{"compound": "monoclinic Sn₂Tl₂S₅", "space_group": "C2/c, monoclinic", "method": "r2SCAN+rVV10", "⟨V_Bader⟩(Tl) [Å3]": 29.4, "⟨V_Bader⟩(Sn) [Å3]": 16.4, "⟨V_Bader⟩(S) [Å3]": 28.4}